First-principles data

Crystal; Space group; Theory; E_f [eV per atom]
Ni₃Ti₅; I4/mcm; DFT (r2SCAN); -0.3
Mg₂O₁₀P₂U; C2/m; DFT (r2SCAN); -2.9
SrCaCuGe3; Fmmm; DFT (r2SCAN); -0.6
Ac₃CeNa₄S₈; R3̄m; r2SCAN+rVV10; -2.1
SrFeCmO4; I4mm; r2SCAN+U; -2.8
Cu₉Ge₄Sr; I4/mcm; DFT (r2SCAN); -0.2
C₂Hf₃S₂Zr; P3m1; DFT (r2SCAN); -1.5
AgAsO₄; C2/c; DFT (r2SCAN); -0.8